First-principles data

[HSE06 ΔSCF on r2SCAN geometries] InGaZnO4 (No. 10), vacancy on the Zn sublattice next to H at an interstitial site (V_Zn–H_i), Ga and Zn ordered in rows, charge -1, atom: Ga with 5 O at 1.87 to 2.02 Å, 3.1 Å from the defect (remark: such values missed their lab check, which had only other elements): change in gallium 2p binding energy from its perfect-crystal value = -0.64 eV